Calculated properties

vacuum-separated HfO2 (011) slab containing 8 cation planes and constructed from the non-centrosymmetric orthorhombic structure (space group Pca2_1), polar c axis, coverage of 1 HF per 37 Å² on each face by r2SCAN+rVV10 (remark: not checked against measurements; it may have no barrier to the lower form; only metastable) → distance between cation planes 1 and 2, counting from the positively polarised side 1.468 Å, distance between cation planes 2 and 3, counting from the positively polarised side 1.954 Å, distance between cation planes 3 and 4, counting from the positively polarised side 1.726 Å, distance between cation planes 4 and 5, counting from the positively polarised side 1.863 Å, distance between cation planes 5 and 6, counting from the positively polarised side 1.703 Å, distance between cation planes 6 and 7, counting from the positively polarised side 1.904 Å